Computed values

C<sub>14</sub>H<sub>10</sub>O<sub>2</sub> (P-1); r2SCAN+rVV10; energy separation between the two highest valence bands: 0.00 eV
BiSnSbO<sub>6</sub> (P-31c); DFT (r2SCAN); energy separation between the two highest valence bands: 1.04 eV
CsYIn<sub>2</sub>Cl<sub>6</sub> (R3); r2SCAN+rVV10; energy separation between the two highest valence bands: 0.28 eV
Ba<sub>3</sub>SrMo<sub>4</sub>O<sub>16</sub> (P1); DFT (r2SCAN); energy separation between the two highest valence bands: 0.00 eV
Th2(BO4)(PO4) (P21/c); DFT (r2SCAN); energy separation between the two highest valence bands: 0.00 eV
CsKTe<sub>5</sub> (Cm); r2SCAN+rVV10; energy separation between the two highest valence bands: 0.83 eV
Rb<sub>3</sub>VS<sub>4</sub> (Pnma); r2SCAN+rVV10; energy separation between the two highest valence bands: 0.00 eV
BaSnGe<sub>3</sub>O<sub>9</sub> (P-6c2); DFT (r2SCAN); energy separation between the two highest valence bands: 0.02 eV